{"formula": "SiSn3Zr5", "sg": "P6_3/mcm, hexagonal", "case": "neutral silicon antisite on the tin site, pure-element reservoirs, 36-atom supercell", "xc": "HSE06 hybrid DFT", "remark": "doubtful: it includes the strain energy of another functional's geometry", "E_form [eV]": 0.00}
{"formula": "AuIrRhZn3Zr3", "sg": "P3, trigonal", "case": "neutral zinc monovacancy, pure-element reservoirs, 27-atom supercell", "xc": "AM05", "remark": "doubtful: it includes the strain energy of another functional's geometry", "E_form [eV]": 1.89}
{"formula": "BiPd14Zr", "sg": "P4/mmm, tetragonal", "case": "neutral palladium monovacancy (site 3 of 5), pure-element reservoirs, 32-atom supercell", "xc": "HSE06 hybrid DFT", "remark": "doubtful: it includes the strain energy of another functional's geometry", "E_form [eV]": 1.64}
{"formula": "CuInSn2", "sg": "P4/mmm, tetragonal", "case": "neutral indium monovacancy, pure-element reservoirs, 32-atom supercell", "xc": "r2SCAN meta-GGA", "E_form [eV]": 0.05}